First-principles data

tetragonal copper indium aluminum telluride CuIn₄AlTe₈ [#111]; DFT-r2SCAN (remark: doubtful); mean electron effective mass: 0.13 m_e
tetragonal MgPdAu₆ intermetallic [#139], biaxial ε_∥ = -0.8%, (001) plane; DFT-PBEsol; computed band gap: 0.0 eV
Li2Ti7Nb6O30 [P3], -4.5% uniaxial strain along [1-100]; DFT-HSE06; mean transverse strain: 1.197 %
Ti4W5 [P-3m1], -1% biaxial strain in the (10-10) plane; HSE03; density of states within about 0.2 eV of the Fermi level: 0.965 states/eV per atom; energy relative to the unstrained cell: 3.165 meV/atom; mean in-plane stress, positive in tension: -3.278 GPa
tetragonal HfZr₄Zn intermetallic [#123]; DFT-HSE06; density of states within about 0.2 eV of the Fermi level: 0.917 states/eV per atom
SiGe [R3m]; DFT-HSE06; computed band gap: 1.1 eV; vs measured: Si0.5Ge0.5 (alloy, amorphous): optical gap 1.43 eV (film, hydrogenated a-Si,Ge:H, about 50 at.% Ge, magnetron sputtered, Tauc plot)
monoclinic gold indium antimonide Au₄In₃Sb [#13]; DFT-r2SCAN; density of states within about 0.4 eV of the Fermi level: 0.326 states/eV per atom
hexagonal Ga₂GeN [#194], at p = 9 GPa; DFT (LDA); density of states within about 0.2 eV of the Fermi level: 0.327 states/eV per atom
TiTa2CrN4 [R3m]; PET-OMat-S (machine-learned potential) (remark: without LO-TO splitting); highest zone-center phonon frequency: 569 cm-1
tetragonal TiCoCu intermetallic [#107], at p = 7.5 GPa; EAM (force field) (remark: doubtful: it relaxed to a cell whose proportions differ from the given one's by over 8%); volume: 13 Å³/atom
monoclinic InScC₃N₆ [#8]; DFT-r2SCAN; mean electron effective mass: 1.20 m_e
orthorhombic SnSeTe [#24]; MACE-MPA-0 (machine-learned potential); formation energy: -0.2 eV/atom
Sb2STe2 [P2/m], +2% uniaxial strain along [010], other dimensions held; DFT (LDA) (remark: doubtful: the gap is so narrow that the bands may be crossed or inverted); computed band gap: 0.1 eV
monoclinic strontium gold oxide SrAuO₂ [#12], uniaxial [010] strain of -1.5%; WC (remark: doubtful); hole mass (harmonic mean over directions): 1.371 m_e
orthorhombic ordered ZnGa₀.₅Al₀.₅ [#51]; DFT-PBEsol; volume: 15 Å³/atom
Sb₄SSeTe₄, 2D form, uniaxially strained by +2% along a shortest lattice vector; revTPSS (remark: doubtful); ionization energy: 5.0 eV